Simulation summary

YCoIn₂ (Cmcm) | HISS | density of states within about 0.4 eV of the Fermi energy 0.499 states/eV per atom
Ag₅Sn (R32) | PBEsol | density of states within about 0.4 eV of the Fermi energy 0.268 states/eV per atom | maximum zone-centre vibrational frequency of the computational cell 165.4 cm-1
TiMoN₂ (P6̄), using the ZrMoN₂ cell parameters | r²SCAN+SOC | density of states within about 0.4 eV of the Fermi energy 0.239 states/eV per atom
HfNbSi4C6 (Cm) | HSE06 | density of states within about 0.4 eV of the Fermi energy 0.207 states/eV per atom
SrPtSb-type BaPtAs | r²SCAN+D3(BJ) | density of states within about 0.4 eV of the Fermi energy 0.630 states/eV per atom
Ir4Cu5Pd (P2/m) | PBEsol | density of states within about 0.4 eV of the Fermi energy 0.690 states/eV per atom | Hill shear modulus 110.2 GPa | E_VRH 287.1 GPa | maximum zone-centre vibrational frequency of the computational cell 256.6 cm-1 | formation energy referenced to the R3̄m phases of Ir₂Pd₃ and Ir₂Cu₃ -30.79 meV per atom | VRH Poisson's ratio 0.303
MoTaNbC₃ (P4mm) | r²SCAN | density of states within about 0.4 eV of the Fermi energy 0.433 states/eV per atom
Sb₂AsP₉ (P1) | rVV10 | density of states within about 0.4 eV of the Fermi energy 0.217 states/eV per atom | maximum zone-centre vibrational frequency of the computational cell 396.4 cm-1 | formation energy referenced to the Pm phases of AsP₃ and SbP₃ 4.557 meV per atom
Pt₄Al₃Ga (Im3̄m) | LDA | density of states within about 0.4 eV of the Fermi energy 0.363 states/eV per atom
YZr₃Co₆Al₂ (R3m) | r²SCAN | density of states within about 0.4 eV of the Fermi energy 0.984 states/eV per atom | maximum zone-centre vibrational frequency of the computational cell 418.7 cm-1 | formation energy referenced to the R3̄m phases of Zr₂Co₃Al and Y₂Co₃Al 20.11 meV per atom
Ti₂GeAsTe₂ (P4̄m2) | LDA | density of states within about 0.4 eV of the Fermi energy 0.457 states/eV per atom
InAlB₂Sb₂P₂ (Pmm2) | PBEsol | density of states within about 0.4 eV of the Fermi energy 0.327 states/eV per atom | Hill shear modulus 17.99 GPa | E_VRH 50.19 GPa | maximum zone-centre vibrational frequency of the computational cell 722.4 cm-1 | VRH Poisson's ratio 0.395 | longitudinal wave velocity of the polycrystalline aggregate 4.571 km s⁻¹
LaPt2ZnAg (F222) | HSE06 | density of states within about 0.4 eV of the Fermi energy 0.344 states/eV per atom | formation energy referenced to the I4/mmm phases of LaPt₂Zn₂ and LaPt₂Ag₂ 24.45 meV per atom
LuTi2Ga4 (I4/mmm) | r²SCAN+SOC | density of states within about 0.4 eV of the Fermi energy 0.712 states/eV per atom
TiNbZr4Zn6 (I4/mmm) | OFR2 | density of states within about 0.4 eV of the Fermi energy 0.654 states/eV per atom
Sc₆NiRu₂Ir₃ (C2/m), uniaxial strain ∥ [010]: +3% | vdW-DF2 | density of states within about 0.4 eV of the Fermi energy 0.423 states/eV per atom | E_strain 8.450 meV per atom | axial stress under uniaxial loading (tensile positive) 4.941 GPa
MgScB₄ (Pmma), (2,2) superlattice | PBEsol | density of states within about 0.4 eV of the Fermi energy 0.189 states/eV per atom | Hill shear modulus 168.2 GPa | E_VRH 382.9 GPa | VRH Poisson's ratio 0.138 | longitudinal wave velocity of the polycrystalline aggregate 11.14 km s⁻¹ | isotropic aggregate V_S 7.217 km s⁻¹
Sr₂AgAuPSb (Cm) | rev-vdW-DF2 (remark: doubtful) | density of states within about 0.4 eV of the Fermi energy 0.134 states/eV per atom
La₅YAu₄Ag₂ (I4mm) | HSEsol | density of states within about 0.4 eV of the Fermi energy 0.664 states/eV per atom
TiNbNi₈Ga₂ (P1̄) | LDA (remark: doubtful: the average over energy may be far from the value at the Fermi level itself, and can even change the other way) | density of states within about 0.4 eV of the Fermi energy 0.689 states/eV per atom
Ba2Ga3Si (P6/mmm) | r²SCAN | density of states within about 0.4 eV of the Fermi energy 0.430 states/eV per atom
BaCa₃Zn₂ (P4mm) | HISS | density of states within about 0.4 eV of the Fermi energy 0.721 states/eV per atom
Pt₃Pd₃Ag₃In₂Ga (Cmm2) | PBEsol | density of states within about 0.4 eV of the Fermi energy 0.292 states/eV per atom
BaSi (Pnma) | MS-PBEl | density of states within about 0.4 eV of the Fermi energy 0.326 states/eV per atom